Computed values

NbSi2 (space group P6222), free-standing 1.13 nm thick (10-11) film, 29 atomic layers, both faces Si-terminated and cut 0.67 Å above the next Si layer / DFT-r2SCAN (remark: not checked against measurements; partly reconstructed from the ideal cut) / formation energy per atom relative to the bulk compound at 0 K (chemical potential of excess atoms taken from silicon in the diamond structure): 0.333 eV/atom / surface energy per nominal area at 0 K (excess atoms referenced to diamond-cubic Si): 2.07 J m⁻²
Ni (nickel) (space group Fm$\bar{3}$m), free-standing 2.94 nm thick (100) film, thickness of 17 atomic planes / r²SCAN on rescaled PBEsol geometries (remark: not checked against measurements) / energy per atom relative to the bulk crystal at 0 K: 0.112 eV/atom / excess energy per unit nominal surface area at 0 K: 2.53 J m⁻²
Al$_{3}$Os$_{2}$ (space group I4/mmm), free-standing 0.99 nm diameter [110] nanowire, modeled as a periodic Al$_{15}$Os$_{10}$ cell of 25 atoms / RPBE on rescaled r²SCAN geometries (remark: not checked against measurements; partly reconstructed from the ideal cut) / energy per atom relative to the bulk crystal at 0 K: 0.789 eV/atom / excess energy per unit nominal surface area at 0 K: 2.25 J m⁻²
TaN (tantalum nitride) (space group Fm$\bar{3}$m), free-standing 0.47 nm thick (110) film, thickness of 3 atomic planes / DFT-r2SCAN (remark: not checked against measurements; magnetic here, unlike the bulk, perhaps spuriously) / energy per atom relative to the bulk crystal at 0 K: 0.600 eV/atom / excess energy per unit nominal surface area at 0 K: 2.11 J m⁻²
AlCu$_{3}$ (space group Pmmn), free-standing 0.84 nm thick (100) film, setting with b longer than a, 4-atomic-layer film / PBEsol on rescaled r²SCAN geometries (remark: not checked against measurements) / energy per atom relative to the bulk crystal at 0 K: 0.276 eV/atom / excess energy per unit nominal surface area at 0 K: 1.54 J m⁻²
HfSi2 (space group Cmcm), free-standing 0.73 nm thick (001) film, 4 atomic layers / PBEsol on rescaled r²SCAN geometries (remark: not checked against measurements) / energy per atom relative to the bulk crystal at 0 K: 0.479 eV/atom / excess energy per unit nominal surface area at 0 K: 1.75 J m⁻²